Simulation summary

O vacancy with added 2 H near the interface of SiO2 on the polar faces of 4H-SiC (model 3), 0.8 Å into a-SiO₂ from interface 1 (a-SiO₂ on Si-face (0001) 4H-SiC) by hybrid DFT (HSE06) (remark: one site in one model; a metastable level; this method missed its lab check) → E_t − E_v (+2/+1), 4H-SiC 1.38 eV, E_t − E_v (+1/0), 4H-SiC 0.36 eV